Simulation summary

* KRbFe4Se4 (space group P4/nmm), 2 + 2 superlattice: SOGGA net magnetic moment 1.16 μB per atom
* Ru2Mn2ScLuSi4 (space group C222): optB88-vdW net magnetic moment 0.54 μB per atom